Calculated properties

At the PET-OMat-S (machine-learned potential) level, Mg on the Zn site (8-fold site) in Au5AgZn4 (space group P4/mmm) (1 in 16) shows a substitution energy of -0.81 eV.